DFT results

low-density amorphous InGaZnO$_{4}$ (4.75 g/cm³), Zn atom (bonded to 5 O at 1.95 to 2.35 Å), defect-free, quenched sample 6 / r2SCAN meta-GGA (remark: such values missed their lab check; a learned potential made the glass) / ⁶⁷Zn quadrupole coupling constant (C_Q): -21.5 MHz / asymmetry parameter η of the electric field gradient tensor: 0.43